Calculated properties

CsLiTeO4 [I-4], (100) surface, 6.0 Å film / PBE / E_surf 0.19 J/m2
RuNi [R-3m], (10-10) surface, 3.8 Å film / PW91 (remark: doubtful: it includes the strain energy of another functional's geometry) / E_surf 2.73 J/m2
ilmenite NaBiO3 [R-3], (11-20) surface, 11.2 Å film / PBEsol / E_surf 0.94 J/m2
CoNiSi4 [P4/nmm], (100)-oriented surface, 7.5 Å film / PBE (remark: doubtful: it includes the strain energy of another functional's geometry) / E_surf 1.44 J/m2
ZrSnSe4 [Imma], (110)-oriented surface, 5.4 Å film / PET-MAD-S 1.6 (machine-learned potential) / E_surf 0.34 J/m2
Mn3Sn [P63/mmc], (0001)-oriented surface, 6.4 Å film / vdW-DF-C09 (remark: doubtful: it includes the strain energy of another functional's geometry) / E_surf 2.25 J/m2
Ga3AlP2As2 [R3m], (11-20)-oriented surface, 9.8 Å film / r2SCAN (remark: doubtful: it includes the strain energy of another functional's geometry) / E_surf 0.83 J/m2
GaAl2Sb3 [P3m1], (11-20)-oriented surface, 4.3 Å film / SCAN (remark: doubtful: it includes the strain energy of another functional's geometry) / E_surf 0.54 J/m2